| crystal | space group | case | functional | remark | result |
|---|---|---|---|---|---|
| alpha-Al2O3 | - | H_i-Ti_Al | DFT-HSE06 | - | net spin moment at charge +2 0 Bohr magnetons; net spin moment at charge +1 1 Bohr magnetons; net spin moment at charge 0 0 Bohr magnetons; net spin moment at charge -1 1 Bohr magnetons; net spin moment at charge -2 2 Bohr magnetons |
| HfZrO4 | Pc, no. 7 | Mg_Hf-La_Zr, ordered alloy structure | DFT-HSE06 | - | net spin moment at charge -3 0 Bohr magnetons |
| monoclinic HfO2 | P21/c | Sc on Hf's site next to W on Hf's site | DFT-HSE06 | - | net spin moment at charge +2 1 Bohr magnetons; net spin moment at charge +1 0 Bohr magnetons; net spin moment at charge 0 1 Bohr magnetons; net spin moment at charge -1 2 Bohr magnetons; net spin moment at charge -2 3 Bohr magnetons |
| GaN | - | P_N-O_N | DFT-HSE06 | - | net spin moment at charge +1 0 Bohr magnetons |
| 4H-SiC | - | N_C-As_Si | DFT-HSE06 | - | net spin moment at charge +2 0 Bohr magnetons; net spin moment at charge +1 1 Bohr magnetons; net spin moment at charge 0 0 Bohr magnetons |
| monoclinic ZrO2 | P2_1/c, no. 14 | Ti_Zr-Ga_Zr | DFT-HSE06 | the host may rearrange around Ga_Zr–Ti_Zr(+2); another spin is within 0.1 eV | net spin moment at charge +2 3 Bohr magnetons |
| low quartz (SiO2) | - | B_Si-As_Si | DFT-HSE06 | - | net spin moment at charge +1 1 Bohr magnetons; net spin moment at charge 0 0 Bohr magnetons |